Computed values

An In atom (bonded to 6 O; 3.30 Å from the defect) at interstitial H (charge -1; as a hydroxyl; nearest metals Ga at 2.5 Å, In at 2.6 Å, In at 2.8 Å, In at 2.9 Å and In at 3.0 Å) in amorphous In-Ga oxide (In:Ga = 1:1) was studied in HSE06 on r2SCAN geometries (remark: such values missed their lab check, which had only other elements; a learned potential made the glass; metals trap two of the electrons, and in HSE06 such forms are almost never as stable as charge +1; includes a lasting rearrangement of the glass), where its QCC C_Q for In-115 equals -97 MHz.
An In atom (bonded to 6 O; 3.73 Å from the defect) at an O vacancy holding two H (charge +2; as one H on metal and a hydroxyl; the missing O was bonded to 2 In and 2 Ga; nearest metals Ga at 1.8 Å, Ga at 2.2 Å, In at 2.4 Å, In at 2.5 Å and Zn at 3.5 Å) in amorphous indium gallium zinc oxide with an atomic ratio of In:Ga:Zn = 4:2:3 was studied in r2SCAN (remark: such values missed their lab check, which had only other elements; a learned potential made the glass), where its QCC C_Q for In-115 equals -111 MHz and its quadrupolar asymmetry parameter ηQ equals 0.68.
An In atom (bonded to 5 O; 3.87 Å from the defect) at interstitial H (charge -1; as H on metal; nearest metals Zn at 1.7 Å, In at 1.9 Å, Zn at 2.9 Å, In at 2.9 Å and In at 3.4 Å) in low-density amorphous InGaZnO4 (5.53 g/cm³) was studied in LAK on r2SCAN geometries (remark: such values missed their lab check, which had only other elements; a learned potential made the glass; usually not the lowest form at this charge), where its QCC C_Q for In-115 equals 273 MHz.
An In atom (bonded to 5 O; 3.31 Å from the defect) at an O vacancy (charge 0; the missing O was bonded to 2 In and 1 Zn; nearest metals In at 1.7 Å, Zn at 1.8 Å, In at 1.9 Å, In at 3.3 Å and Zn at 3.3 Å) in amorphous indium gallium zinc oxide with an atomic ratio of In:Ga:Zn = 3:1:1 was studied in HSE06 on r2SCAN geometries (remark: such values missed their lab check, which had only other elements; a learned potential made the glass; it may ionize in a larger cell; includes a lasting rearrangement of the glass), where its QCC C_Q for In-115 equals 93 MHz.